First-principles data

Task: estimate the PET-OMat-S (machine-learned potential) result for SnGeC2 (P21/m).
Answer: volume 14.7 Å³/atom

Task: estimate the PBE0@PBE result for perovskite KMgH3.
Answer: calculated widest gap near the Fermi level 4.243 eV and calculated gap between filled and empty levels 4.243 eV

Task: estimate the PBE result for Vac_S⁰ (site 3 of 3) in Nb1 S3 Se1 W1 (P3m1) (calculated in a cell of 24 atoms) (remark: doubtful).
Answer: density of states within about 0.4 eV of the Fermi level 0.426 states/eV per atom

Q: What does LDA give for the (110) surface plane of thortveitite (Sc2Si2O7) (C2/m) (5.0 Å thick layer)?
A: The electron affinity is 3.63 eV.

Q: What does PBEsol give for Cr3 Cu2 S8 Ti1 (R-3m)?
A: The net magnetic moment is 0.57 μB/atom.

Task: estimate the WC result for Ge2 Mo1 (Pnma).
Answer: density of states within about 0.4 eV of the Fermi level 0.145 states/eV per atom

Task: estimate the PBEsol result for a (0001) slab of Zn (thickness ≈ 7 Å, Ag substituted for the outermost Zn).
Answer: density of states within about 0.2 eV of the Fermi level 0.305 states/eV per atom

Task: estimate the PBEsol result for ordered W0.5Mo0.5 (Cmmm).
Answer: formation energy 0.00 eV/atom

Q: What does bond-order (force field) give for the (10-10) surface of wurtzite CdSe (P63mc) (15.2 Å film)?
A: The surface energy is 0.64 J/m2.

Q: What does mBJ give for Pb_Ga (site 2 of 2) in Ga1 In2 N3 (Cm) (16.7% Pb-doped)?
A: The calculated widest gap near the Fermi level is 0.860 eV and the calculated gap between filled and empty levels is 0.000 eV.

Q: What does HSE06@PBE give for the ordered Sn0.25Si0.75 (100) surface (Pmn2_1) (10.1-Å-thick slab passivated with hydrogen)?
A: The calculated band gap is 1.57 eV.

Task: estimate the SevenNet-l3i5 (machine-learned potential) result for Al2 Ga1 In3 O12 Zn3 (Cm).
Answer: formation energy -1.91 eV/atom

Task: estimate the PBEsol result for the (10-10) surface of RhCo2 (P-3m1) (6.7 Å film).
Answer: work function 4.97 eV

Q: What does PBE+D3(BJ) give for the Al1 As2 Ga2 Sb1 (100) surface (I-4m2) (4.2 Å thick layer) (remark: doubtful: it includes the strain energy of another functional's geometry)?
A: The surface energy is 0.65 J/m2.

Q: What does PBEsol give for the (001) surface of rock-salt TiN (Fm-3m) (6.4 Å film)?
A: The work function is 3.04 eV.
Measurements on TiN (Fm-3m) find a work function of 4.7 eV.

Q: What does PBE0@PBE give for a neutral Se-on-S antisite in Ga4Se3S (P3m1) (32-atom cell)?
A: The calculated widest gap near the Fermi level is 2.345 eV and the calculated gap between filled and empty levels is 2.345 eV.

Q: What does PBEsol give for Ga_Si (site 5 of 5) in C3 Ge2 Si5 (Cm) (6.67% Ga-doped)?
A: The density of states within about 0.4 eV of the Fermi level is 0.158 states/eV per atom.

Q: What does PBE give for the ordered Ge0.5Si0.5O2 (100) surface (P-42_1m) (4.4 Å thick layer)?
A: The mean distance to the nearest neighbour is 1.680 Å, the distance between the film's outermost nuclei is 3.810 Å and the shortest distance between two atoms is 1.631 Å.

Q: What does PBEsol give for N2 O1 Ti2 Zr1 (I4mm)?
A: The lattice constant a is 3.092 Å, the lattice constant c is 12.95 Å, the density is 6.198 g/cm³, the mean distance to the nearest neighbour is 2.102 Å and the shortest distance between two atoms is 2.004 Å.

Task: estimate the PBE result for Fe_Mn in Mn1 Se1 (R-3m) (1 in every 14 substituted).
Answer: net spin moment of the cell 1 μB and largest spin moment on one atom 4.053 μB

Q: What does LDA give for N_O (4-fold site) in Na4 O8 S1 Se1 (F222) (1 in every 16 substituted)?
A: The net spin moment of the cell is 1 μB and the largest spin moment on one atom is 0.792 μB.

Task: estimate the PBEsol result for Ti2NbVSi8 (C222).
Answer: calculated band gap 0.00 eV

Task: estimate the rev-vdW-DF2 result for an atomically thin sheet of Br2 Mo1 O2 (Cc) (thickness 1 layer).
Answer: formation energy -1.50 eV/atom

Task: estimate the PBE+D3(BJ) result for Si_Al (4-fold site) in Al2 N1 P1 (R3m) (12.5% Si-doped).
Answer: calculated gap between filled and empty levels 0.000 eV

Q: What does r²SCAN give for the (010) surface of Cd3Se2S (Cmc21) (7.4 Å film)?
A: The surface energy is 0.34 J/m2.

Q: What does WC give for a neutral O vacancy (site 2 of 4) in Mg3ZnO4 (Pm) (32-atom cell, from the pure elements) (remark: doubtful: it includes the strain energy of another functional's geometry)?
A: The formation energy is 5.34 eV.

Task: estimate the WC result for the C1 N1 Nb1 Ti1 (110) surface (P4/mmm) (8.8 Å thick layer).
Answer: density of states within about 0.2 eV of the Fermi level 0.399 states/eV per atom

Q: What does PBE give for Co1 Si2 Ti1 Zr1 (I-4m2)?
A: The volume is 15.4 Å³/atom.

Task: estimate the PBE result for the Al1 As1 In2 Sb2 (11-20) surface (P3m1) (8.9 Å thick layer).
Answer: electron affinity 3.82 eV

Q: What does PBE give for Vac_Ga⁰ (next to 4 P) in Ga4 In2 P3 Sb3 (Pmm2) (supercell size: 24 atoms, reference: pure elements) (remark: doubtful: it includes the strain energy of another functional's geometry)?
A: The formation energy is 2.85 eV.

Q: What does LDA give for B substituting for C in Ti2CN (R-3m) (1 in 7)?
A: The lattice constant a is 2.988 Å, the lattice constant c is 14.70 Å, the mean distance from the doped site to its 6 nearest neighbours is 2.147 Å and the change in volume per atom is 0.750 %.

Q: What does revPBE give for Ag2 Hf1 Sc1 (P4/mmm)?
A: The density of states within about 0.4 eV of the Fermi level is 1.073 states/eV per atom.